When RbLiCe2S4 (Cmcm) is calculated with r2SCAN+rVV10, the electron effective mass along a is 0.62 mₑ, the b-axis electron effective mass is 0.99 mₑ and the effective mass of electrons along the crystallographic c axis is 2.9 mₑ.